Calculated properties

Q: What does r2SCAN meta-GGA give for the (100) facet of tetragonal RaFAt (space group P4/nmm, No. 129) (t_film = 9.6 Å)?
A: The surface formation energy is 0.34 J/m2.

Q: What does DFT (PBEsol) give for a Nb dopant on a Ga site (Nb_Ga) in chalcopyrite AgGaSe₂ (space group I-42d, No. 122) (1 of 8 replaced)?
A: The net spin magnetization integrated over the cell is 1.926 μ_B and the maximum spin magnetic moment on a single atom is 1.088 μ_B.

Task: estimate the DFT (PBEsol) result for a neutral Sb monovacancy (V_Sb) (site 1 of 4) in orthorhombic Ga₇PAs₂Sb₄ (space group Imm2, No. 44) (28-atom supercell).
Answer: calculated energy gap between occupied and unoccupied states 0.000 eV

Task: estimate the DFT (PBEsol) result for the (100) facet of tetragonal MoB (space group I4₁/amd, No. 141) (t_film = 4.7 Å).
Answer: surface formation energy 3.98 J/m2